First-principles data

r²SCAN predicts that ThAg35 [P-6m2] has a volume of 17.8 Å³ per atom. HSE06+D3 gives Hg2InGa2AlS8 [#81] a calculated least direct gap of 2.72 eV, a calculated band gap with spin-orbit coupling of 2.70 eV, a density of 4.99 g/cm³ and an energy above competing phases of 27 meV/atom. r2SCAN+rVV10 predicts that neutral V_Te in Ba6Sr3In2As6Te3 [#39] has a change of the net moment by a vacancy of 1 μB. r2SCAN+rVV10 gives NaZr4Cu2Si4P2Se2Cl [I4/mmm] a magnetic moment of 0.00 μB per atom. HSE predicts that CrB2O6 [#4] has a calculated band gap of 3.83 eV. r²SCAN gives the (10-17) CoNi surface [#166] a surface energy of 2.43 J/m². r²SCAN gives HfZrN2IBr [#3] a volume of 24.1 Å³ per atom. HSE predicts that In4AlSbAs4 [#82] has a volume of 28.4 Å³ per atom.